* Ba3 Ga4 O9 (#2): r2SCAN shifted to the HSE06 gap direct absorption edge (α = 1 μm⁻¹) 4.94 eV, calculated onset energy in excess of the band gap E_g 0.26 eV, direct absorption edge (α = 10 μm⁻¹) 5.67 eV, direct-transition absorption coefficient α(589 nm) 0.00 per μm, ideal PCE at 0.5 μm absorber thickness (direct transitions only) 0.0 %
* MnSe (manganese monoselenide) (#129): r2SCAN+rVV10 shifted to the HSE06 gap direct absorption edge (α = 1 μm⁻¹) 3.05 eV, calculated onset energy in excess of the band gap E_g 0.48 eV, direct absorption edge (α = 10 μm⁻¹) 3.24 eV, direct-transition absorption coefficient α(589 nm) 0.00 per μm, ideal PCE at 0.5 μm absorber thickness (direct transitions only) 3.3 %
* BaPtV2O8 (C2/m): r2SCAN shifted to the HSE06 gap direct absorption edge (α = 1 μm⁻¹) 3.47 eV, calculated onset energy in excess of the band gap E_g 0.17 eV, direct absorption edge (α = 10 μm⁻¹) 4.00 eV, direct-transition absorption coefficient α(589 nm) 0.00 per μm, ideal PCE at 0.5 μm absorber thickness (direct transitions only) 1.3 %
* Ba1 Na1 O4 P1 (#156): r2SCAN shifted to the HSE06 gap direct absorption edge (α = 1 μm⁻¹) 7.37 eV, calculated onset energy in excess of the band gap E_g 0.88 eV, direct absorption edge (α = 10 μm⁻¹) 8.04 eV, direct-transition absorption coefficient α(589 nm) 0.00 per μm, ideal PCE at 0.5 μm absorber thickness (direct transitions only) 0.0 %
* C₁₆H₁₂Ca₃N₂O₁₆ (#2): r2SCAN+rVV10 shifted to the HSE06 gap direct absorption edge (α = 1 μm⁻¹) 4.41 eV, calculated onset energy in excess of the band gap E_g 0.13 eV, direct absorption edge (α = 10 μm⁻¹) 4.96 eV, direct-transition absorption coefficient α(589 nm) 0.00 per μm, ideal PCE at 0.5 μm absorber thickness (direct transitions only) 0.0 %
* H6 Os1 Th1 (#166): r2SCAN shifted to the HSE06 gap direct absorption edge (α = 1 μm⁻¹) 3.69 eV, calculated onset energy in excess of the band gap E_g 0.48 eV, direct absorption edge (α = 10 μm⁻¹) 3.83 eV, direct-transition absorption coefficient α(589 nm) 0.00 per μm, ideal PCE at 0.5 μm absorber thickness (direct transitions only) 0.5 %
* C12H8N4S4Zn (C2/c): r2SCAN+rVV10 shifted to the HSE06 gap direct absorption edge (α = 1 μm⁻¹) 3.79 eV, calculated onset energy in excess of the band gap E_g 0.04 eV, direct absorption edge (α = 10 μm⁻¹) 4.48 eV, direct-transition absorption coefficient α(589 nm) 0.00 per μm, ideal PCE at 0.5 μm absorber thickness (direct transitions only) 0.3 %
* NaVO₂(IO₃)₂·H₂O (#4): r2SCAN+rVV10 shifted to the HSE06 gap direct absorption edge (α = 1 μm⁻¹) 4.51 eV, calculated onset energy in excess of the band gap E_g 0.09 eV, direct absorption edge (α = 10 μm⁻¹) 4.57 eV, direct-transition absorption coefficient α(589 nm) 0.00 per μm, ideal PCE at 0.5 μm absorber thickness (direct transitions only) 0.0 %
* tetragonal perovskite potassium metaniobate: r2SCAN shifted to the HSE06 gap direct absorption edge (α = 1 μm⁻¹) 3.83 eV, calculated onset energy in excess of the band gap E_g 0.93 eV, direct absorption edge (α = 10 μm⁻¹) 3.88 eV, direct-transition absorption coefficient α(589 nm) 0.00 per μm, ideal PCE at 0.5 μm absorber thickness (direct transitions only) 0.1 %
* Al1 Ca3 Fe1 Hf2 O12 Si1 (#122): r2SCAN+U shifted to the HSE06 gap direct absorption edge (α = 1 μm⁻¹) 4.60 eV, calculated onset energy in excess of the band gap E_g 0.12 eV, direct absorption edge (α = 10 μm⁻¹) 5.16 eV, direct-transition absorption coefficient α(589 nm) 0.00 per μm, ideal PCE at 0.5 μm absorber thickness (direct transitions only) 0.0 %
* Sr2SnS4 (Ama2): r2SCAN+rVV10 shifted to the HSE06 gap direct absorption edge (α = 1 μm⁻¹) 3.64 eV, calculated onset energy in excess of the band gap E_g 0.03 eV, direct absorption edge (α = 10 μm⁻¹) 3.89 eV, direct-transition absorption coefficient α(589 nm) 0.00 per μm, ideal PCE at 0.5 μm absorber thickness (direct transitions only) 0.7 %
* Br8 Tl2 V3 (#12): r2SCAN+U+rVV10 shifted to the HSE06 gap direct absorption edge (α = 1 μm⁻¹) 3.66 eV, calculated onset energy in excess of the band gap E_g 0.27 eV, direct absorption edge (α = 10 μm⁻¹) 5.05 eV, direct-transition absorption coefficient α(589 nm) 0.00 per μm, ideal PCE at 0.5 μm absorber thickness (direct transitions only) 0.8 %
* Mo1 Na1 O6 V1 (#8): r2SCAN shifted to the HSE06 gap direct absorption edge (α = 1 μm⁻¹) 4.28 eV, calculated onset energy in excess of the band gap E_g 0.03 eV, direct absorption edge (α = 10 μm⁻¹) 4.58 eV, direct-transition absorption coefficient α(589 nm) 0.00 per μm, ideal PCE at 0.5 μm absorber thickness (direct transitions only) 0.0 %
* C₁₂H₈F₆O₃ (#2): r2SCAN+rVV10 shifted to the HSE06 gap direct absorption edge (α = 1 μm⁻¹) 4.20 eV, calculated onset energy in excess of the band gap E_g 0.00 eV, direct absorption edge (α = 10 μm⁻¹) 4.21 eV, direct-transition absorption coefficient α(589 nm) 0.00 per μm, ideal PCE at 0.5 μm absorber thickness (direct transitions only) 0.0 %
* Br8 Cd3 Sn1 (#166): r2SCAN+rVV10 shifted to the HSE06 gap direct absorption edge (α = 1 μm⁻¹) 3.77 eV, calculated onset energy in excess of the band gap E_g 1.10 eV, direct absorption edge (α = 10 μm⁻¹) 4.09 eV, direct-transition absorption coefficient α(589 nm) 0.00 per μm, ideal PCE at 0.5 μm absorber thickness (direct transitions only) 0.2 %
* C18H17IO3 (P21): r2SCAN+rVV10 shifted to the HSE06 gap direct absorption edge (α = 1 μm⁻¹) 4.01 eV, calculated onset energy in excess of the band gap E_g 1.28 eV, direct absorption edge (α = 10 μm⁻¹) 4.49 eV, direct-transition absorption coefficient α(589 nm) 0.00 per μm, ideal PCE at 0.5 μm absorber thickness (direct transitions only) 1.4 %